First-principles data

We ran DFT (r2SCAN) on diffusion of the pair of substitutional Cl and a vacancy on Al sites along the coincidence interface of Al3Sc(111) with Ta-terminated WC-type TaN(0001) (matched at 1:4 surface cells, rotated by 0°, TaN strained by -1.6% and -1.6%) (remark: this method missed its lab check; an idealized interface) and found that its migration energy barrier in the [10-1] direction is 1.57 eV, its migration energy barrier in the [-12-1] direction is 1.57 eV, its lowest-direction migration energy relative to bulk is -0.03 eV and its migration barrier in the easiest direction minus the bulk's, plus the segregation energy is 0.00 eV.